Q: What does DFT (r2SCAN) give for monoclinic AuIn2Sn2Sb [P2/m, no. 10] (1/1 superlattice)?
A: The average nearest-neighbor distance around In (CN = 3) is 2.954 Å and the average nearest-neighbor distance around Sn (CN = 3) is 2.949 Å.